AcCuOS [P4/nmm] / HSE06 / calculated band-gap energy: 2.8 eV
O4SbV [P21/c] / PBEsol (remark: not the ground state) / net magnetization: 0.3 μB per atom